Calculated properties

compound; symmetry; system; method; remark; result
the reaction NH2NH* → NHNH* + H* on Ru(0001) precovered with 9.8 F per nm²; -; 1.02 nm² cell; rev-vdW-DF2; this method missed its lab check on clean surfaces' barriers; "activation energy from the adsorbed reactant 1.99 eV; reverse activation barrier from the separately adsorbed products 1.03 eV; change in apparent activation energy relative to the clean surface, both measured from the gas phase 0.19 eV"
gaseous IrFCl⁺; -; quintet, cation of: chlorofluoroiridium; r2SCAN-D4//ωB97X-D3(BJ); the singlet is spin-contaminated, so the true gap may differ much; ΔE_elec(singlet − quintet) 0.44 eV
AlSb; F-43m; -; PBEsol (partly with r2SCAN force constants); -; "maximum phonon frequency 10.1 THz; orientation-averaged slow shear wave velocity 2.41 km/s; fast S-wave velocity VS1 averaged over propagation directions 2.78 km/s; longitudinal speed of sound vL averaged over all directions 4.69 km/s"
CoSi₂ (cobalt disilicide); Fm-3m, no. 225; randomly distributed Si vacancies, Si-site fraction 18%, overall site fraction 12.1/100; PBEsol; "the lattice partly rebuilt itself on relaxing; a cell changed shape, which a film might not allow; not fully relaxed"; "root-mean-square displacement of atoms from their ideal lattice positions 0.59 Å; largest principal strain against the perfect crystal at equal volume (in any cell, uncertain by up to 2 points) 9.5 %"